First-principles data

- wurtzite AlN [P63mc], W on Al's site, net spin 1 μB at charge +2 and 2 μB at charge +1: HSE06 (remark: such values missed their lab check) emission bandwidth at 0 K for electron capture by a center of charge +2 0.51 eV, emission bandwidth at 0 K for hole capture by a center of charge +1 0.50 eV
- rhombohedral LaAlO3 [R-3c, rhombohedral], V_{Al}, net magnetization 1 μB (q = -2), 0 μB (q = -3): DD-r2SCAN (remark: one charge is never the lowest (negative U); such values missed their lab check) emission bandwidth at 0 K for electron capture by a center of charge -2 0.59 eV
- beta-Si3N4, C_{Si}–Ti_{Si} pair, overall spin moment 1 μB when the defect charge is -1, 0 μB when it is -2, metastable arrangement when it is -1: DD-r2SCAN (remark: the spin is unsure; a lower electronic state was found; such values missed their lab check) emission bandwidth at 0 K for electron capture by a center of charge -1 0.61 eV, emission bandwidth at 0 K for hole capture by a center of charge -2 0.73 eV
- Cu2O [Pn-3m], Cl on O's site, net spin 1 μB at charge 0 and 0 μB at charge -1, in a metastable form at charge -1: HSE06 (remark: it has rearranged away from the named sites; one charge is never the lowest (negative U); such values missed their lab check) emission bandwidth at 0 K for electron capture by a center of charge 0 0.16 eV, emission bandwidth at 0 K for hole capture by a center of charge -1 0.16 eV
- monoclinic HfO2, C_{O}–V_{O} pair, 3-fold Hf-coordinated O site (mean distance 2.08 Å) and 3-fold Hf-coordinated O site (mean distance 2.08 Å), total magnetic moment 1 μB for q = +3 and 0 μB for q = +2, metastable configuration for q = +2: HSE06 (remark: it has rearranged away from the named sites; one charge is never the lowest (negative U); the host also self-traps holes; such values missed their lab check) emission bandwidth at 0 K for hole capture by a center of charge +2 0.52 eV
- ordered Hf0.5Zr0.5O2 [Pc, monoclinic], N_{i}, net magnetization 1 μB (q = -2), 0 μB (q = -3): HISS (remark: one charge is never the lowest (negative U); the same atoms are lower as another defect; such values missed their lab check) emission bandwidth at 0 K for electron capture by a center of charge -2 0.61 eV
- monoclinic ZrO2 [P2_1/c, monoclinic], Tc_{Zr}, net magnetization 1 μB (q = -2), 2 μB (q = -3): HISS (remark: the spin is unsure; a lower electronic state was found; one charge is never the lowest (negative U); one vibration describes it poorly; the host also self-traps holes; such values missed their lab check) emission bandwidth at 0 K for hole capture by a center of charge -3 0.42 eV
- cubic In2O3, Ru_{In}, at the In site with 6 O neighbors (average distance 2.18 Å), spin moment 3 μB in the +2 charge state and 2 μB in the +1 charge state: HISS (remark: the host also self-traps holes; such values missed their lab check) emission bandwidth at 0 K for hole capture by a center of charge +1 0.48 eV
- 4H-SiC [P6_3mc, hexagonal], F_{C}–F_{i} pair, C(k) site, total magnetization 1 μ_B (q = +1) and 0 μ_B (q = 0): HISS (remark: such values missed their lab check) emission bandwidth at 0 K for hole capture by a center of charge 0 0.28 eV
- hexagonal La2O3, Cu_{La}, net magnetization 1 μB (q = -1), 0 μB (q = -2): HSE06 (remark: it has rearranged away from the named sites; one vibration describes it poorly; the host also self-traps holes; such values missed their lab check) emission bandwidth at 0 K for hole capture by a center of charge -2 0.38 eV
- low quartz (SiO2), As_{Si}–C_{O} pair, net magnetization 1 μB (q = 0), 0 μB (q = -1): DD-r2SCAN (remark: it has rearranged away from the named sites; such values missed their lab check) emission bandwidth at 0 K for electron capture by a center of charge 0 0.64 eV, emission bandwidth at 0 K for hole capture by a center of charge -1 0.64 eV
- alpha-Al2O3 [R-3c, rhombohedral], Hf_{Al}–H_{i} pair, overall spin moment 1 μB when the defect charge is -1, 0 μB when it is -2, metastable arrangement when it is -1: HSE06 (remark: such values missed their lab check) emission bandwidth at 0 K for hole capture by a center of charge -2 0.63 eV
- beta-Ga2O3 [C2/m], Sn on Ga's site next to a vacancy of O, on the Ga site with 6 O neighbours at a mean 2.00 Å and the O site with 4 Ga neighbours at a mean 2.01 Å, net spin 1 μB at charge +2 and 0 μB at charge +1, in a metastable form at charge +2 and +1: DD-r2SCAN (remark: one charge is never the lowest (negative U); the pair isn't bound at some charges; the host also self-traps holes; such values missed their lab check) emission bandwidth at 0 K for hole capture by a center of charge +1 0.51 eV
- ZB InP, P_{i}, net magnetization 1 μB (q = 0), 0 μB (q = -1): r2SCAN (remark: one charge would lose its carrier to a band; such values missed their lab check) emission bandwidth at 0 K for hole capture by a center of charge -1 0.12 eV
- rutile GeO2, Rh_{Ge}, net magnetization 1 μB (q = 0), 0 μB (q = -1): HSE06 (remark: such values missed their lab check) emission bandwidth at 0 K for electron capture by a center of charge 0 0.58 eV, emission bandwidth at 0 K for hole capture by a center of charge -1 0.57 eV
- diamond (C), Si_{C}–V_{C} pair, net magnetization 1 μB (q = +1), 2 μB (q = 0): HISS (remark: such values missed their lab check) emission bandwidth at 0 K for electron capture by a center of charge +1 0.27 eV
- zincblende GaSb, Sb_{Ga}, net magnetization 0 μB (q = +2), 1 μB (q = +1): HSE06 (remark: such values missed their lab check) emission bandwidth at 0 K for electron capture by a center of charge +2 0.08 eV, emission bandwidth at 0 K for hole capture by a center of charge +1 0.08 eV
- rutile SnO2 [P42/mnm], Ir on Sn's site, net spin 1 μB at charge +2 and 2 μB at charge +1: HSE06 (remark: such values missed their lab check) emission bandwidth at 0 K for electron capture by a center of charge +2 0.49 eV
- zincblende ZnS, Sc_{Zn}, net magnetization 0 μB (q = +1), 1 μB (q = 0): HISS (remark: such values missed their lab check) emission bandwidth at 0 K for electron capture by a center of charge +1 0.27 eV, emission bandwidth at 0 K for hole capture by a center of charge 0 0.28 eV
- wurtzite GaN [P6_3mc, hexagonal], Be_{Ga}–Ca_{Ga} pair, net magnetization 1 μB (q = -1), 0 μB (q = -2): r2SCAN (remark: the pair isn't bound at some charges; such values missed their lab check) emission bandwidth at 0 K for electron capture by a center of charge -1 0.41 eV, emission bandwidth at 0 K for hole capture by a center of charge -2 0.32 eV
- zincblende AlAs, Al_{As}, net magnetization 2 μB (q = 0), 1 μB (q = -1): r2SCAN (remark: such values missed their lab check) emission bandwidth at 0 K for electron capture by a center of charge 0 0.17 eV, emission bandwidth at 0 K for hole capture by a center of charge -1 0.17 eV
- c-Si, As_{Si}–Zn_{Si} pair, net magnetization 1 μB (q = 0), 0 μB (q = -1): r2SCAN (remark: less sure for a partly filled level; depends on the cell's size; such values missed their lab check) emission bandwidth at 0 K for electron capture by a center of charge 0 0.08 eV, emission bandwidth at 0 K for hole capture by a center of charge -1 0.06 eV
- zincblende GaP, Ta_{Ga}, net magnetization 0 μB (q = +2), 1 μB (q = +1): HSE06 (remark: such values missed their lab check) emission bandwidth at 0 K for electron capture by a center of charge +2 0.15 eV
- sinoite (Si2N2O), B_{Si}, net magnetization 1 μB (q = 0), 0 μB (q = -1): HSE06 (remark: such values missed their lab check) emission bandwidth at 0 K for electron capture by a center of charge 0 0.73 eV